Task: estimate the r2SCAN+rVV10 result for a neutral vacant Cl site in HgMnRb2Cl6 in R-3, no. 148 (30-atom simulation cell, with respect to the elemental phases) (remark: not the ground state).
Answer: formation energy 2.33 eV

Q: What does r²SCAN give for a neutral vacant N site in CaSrNI in P6_3mc, no. 186 (32-atom simulation cell)?
A: The net spin moment of the cell is 1 μB and the largest spin moment on one atom is 0.069 μB.